{"compound": "Rb2BaCd2Se3S", "space_group": "Cm", "method": "AK13", "electron band mass [m_e]": 0.70}
{"compound": "Mg2Ga", "space_group": "R32", "system": "neutral Mg vacancy (next to 6 Ga and 6 Mg), 24-atom cell, Ga-rich", "method": "PBEsol", "remark": "doubtful", "ΔEf [eV]": 0.36}
{"compound": "Ta2WVS8", "space_group": "Imm2, no. 44", "system": "neutral S monovacancy (site 2 of 4), 24-atom cell", "method": "rVV10", "density of states within about 0.4 eV of the Fermi energy [states/eV per atom]": 0.571}
{"compound": "Nb2Cu3Al", "space_group": "P63/mmc, no. 194", "system": "Zr at the Nb position, 1 in 12", "method": "PBEsol", "density of states within about 0.4 eV of the Fermi energy [states/eV per atom]": 1.081, "total spin magnetic moment of the cell [Bohr magnetons]": 0.000, "maximum site-projected spin moment [Bohr magnetons]": 0.000, "spin polarisation near the Fermi level [%]": -10.70}
{"compound": "Li2O", "space_group": "Pnma", "system": "Ni substituting for Li (3-fold site), 1 in 32", "method": "HSE06", "energy of substitution [eV]": 2.60}
{"compound": "Ta2MoGa2", "space_group": "P4/mbm, no. 127", "system": "(100) face, 10.0 Å film", "method": "PBEsol", "specific surface energy [J/m²]": 2.70}
{"compound": "Zr8Ga4CN3", "space_group": "P-3m1, no. 164", "system": "neutral Zr monovacancy (site 3 of 4), 48-atom cell, from the pure elements", "method": "PBEsol", "ΔEf [eV]": 3.84}
{"compound": "Rh2PtSn", "space_group": "P4/mmm, no. 123", "system": "neutral Rh-on-Sn antisite defect, 32-atom cell", "method": "r2SCAN", "density of states within about 0.4 eV of the Fermi energy [states/eV per atom]": 0.896}